DFT results

crystal; space group; theory; remark; highest Γ-point phonon frequency [cm⁻¹]
Sc₂MnC₂; C2/m, No. 12; MACE-MPA-0 (machine-learned potential); without LO-TO splitting; 698
Y4PdAg2Ga; R-3m; GGA-PBEsol; without LO-TO splitting; 162